Calculated properties

Formula & Space group & Case & Theory & Absorption edge at α = 10 μm⁻¹ [eV] & Reflectance at 589 nm [%] & n at 589 nm & Imaginary refractive index (589 nm) & n at 193 nm & Imaginary refractive index (193 nm) \\
\hline
Ga$_4$NPAs$_2$ & P$\bar{4}$m2, #115 & - & HSE06 & 2.383 & 29.23 & 3.319 & 0.326 & 2.013 & 2.735 \\
Li$_2$Pb$_2$STeF$_2$ & P4mm, #99 & on the lattice of Ba2Li2STeF2 & r²SCAN+rVV10 & 2.726 & 24.95 & 2.994 & 0.075 & 1.670 & 1.548 \\